At the r2SCAN level, Cd2KCsSPo2 (#8) ((001) plane strained biaxially by +2.4%) shows a calculated smallest direct gap of 1.409 eV.